Crystal, Symmetry, Functional, Result
zinc molybdenum oxide ZnMo2O4, Fd-3m, HSE06 hybrid DFT, calculated minimum direct band gap 2.48 eV
Cr2GeO4F2, Pnma, HSE06 hybrid DFT, calculated minimum direct band gap 5.12 eV
Cs6BrCl5, C2/m, HSE06 hybrid DFT, calculated minimum direct band gap 5.93 eV; calculated band-gap energy (incl. SOC) 5.81 eV; calculated minimum direct band gap with spin-orbit coupling 5.81 eV
PuHICl, R3m, HSE06 hybrid DFT, calculated minimum direct band gap 3.00 eV
BaLaMnTe4, P21/m, HSE06 hybrid DFT, calculated minimum direct band gap 0.76 eV
KTeO2Br, P21/m, HSE06 hybrid DFT, calculated minimum direct band gap 3.83 eV; calculated band-gap energy (incl. SOC) 3.39 eV; calculated minimum direct band gap with spin-orbit coupling 3.71 eV
ScVO8Se2, P2_1/c, HSE06 hybrid DFT, calculated minimum direct band gap 3.96 eV; calculated band-gap energy (incl. SOC) 3.96 eV
strontium cadmium chloride SrCd2Cl6, P-31m, HSE06 hybrid DFT, calculated minimum direct band gap 5.52 eV; calculated band-gap energy (incl. SOC) 5.30 eV